Calculated properties

At the r2SCAN+rVV10 level, the reaction GeH4(g) → GeH3* + H* (dissociative adsorption) at the two atoms of one dimer (bare Si and bare Si) on bare Si0.5Ge0.5(001)-2×1 surface (2.46 nm² surface cell) (remark: one random arrangement of the alloy) shows a product-state bond length of the newly formed Ge–Si bond of 2.37 Å and a product-state bond length of the newly formed H–Si bond of 1.49 Å. At the r2SCAN+rVV10 level, the reaction GeH2(g) → GeH2* (addition to dangling bonds; the Ge atom bridges the two sites) at the two atoms of the upper terrace's last dimer (bare Si and bare Si) on otherwise H-covered Si(001)-2×1 with rebonded SB steps (4.73 nm² cell) shows a product Ge–Si distance for the shorter of the two bonds formed in the reaction of 2.38 Å and a final-state Ge–Si bond length (longer of the two bonds formed) of 2.38 Å.